Calculated properties

Compound, Space group, measured, Functional, Remark, Formation energy [eV per atom]
WTiS₂Se₂, P6̄m2, -, PBE+D3(BJ), -, -0.93
Zr₅Al₂C₃, R3̄m, -, PBE, -, -0.78
Na₂La₂Cr₃O₁₀, Immm, -, PBE+U, -, -2.58
manganese diselenide, Fd3̄m, "MnSe2 (Pa-3): formation enthalpy = -180.5 kJ/mol, or -0.62359 eV/atom (298 K)", r²SCAN, doubtful: it includes the strain energy of another functional's geometry, -0.68
Y₄Bi₂NbSbO₁₄, C2/m, -, LDA, doubtful: it includes the strain energy of another functional's geometry, -2.90
LaYScBiO6, Pm, -, optB86b-vdW, doubtful: it includes the strain energy of another functional's geometry, -3.00
Pd₄SiGe, P6̄m2, -, WC, doubtful: it includes the strain energy of another functional's geometry, -0.48
BaCdMgTeO6, F-43m, -, PBEsol, -, -1.86
Ba4Cu2O3S3, Cm, -, MACE-MPA-0 (machine-learned potential), -, -1.64
GaIn₃O₆, R3, -, LDA, -, -1.92
KLaRu₂O₆, P4/mmm, -, MS2, doubtful: it includes the strain energy of another functional's geometry, -1.78
Ca₂BiTaO₆, Pmm2, -, rev-vdW-DF2, -, -2.57